Formula	Symmetry	Method	Mean Bader atomic volume of lanthanum [Å³]	Mean Bader atomic volume of rhodium [Å³]	Mean Bader atomic volume of gallium [Å³]	Mean Bader atomic volume of silicon [Å³]
tetragonal La<sub>2</sub>Rh<sub>4</sub>GaSi<sub>3</sub>	No. 115	r2SCAN meta-GGA	20.0	20.2	13.9	14.4